Within transition-state theory on r²SCAN+rVV10, Ag/Cu(100) (single adatom, 1.5% biaxial tensile strain) (remark: not checked against measurements; the prefactor is assumed, and may be tenfold off) is found to have a rate constant kex(25 °C) per path for exchange with a surface atom of 0.00025 s⁻¹, a rate constant kex(100 °C) per path for exchange with a surface atom of 0.41 s⁻¹, a rate constant kex(250 °C) per path for exchange with a surface atom of 1900 s⁻¹ and a rate constant kex(400 °C) per path for exchange with a surface atom of 200000 s⁻¹.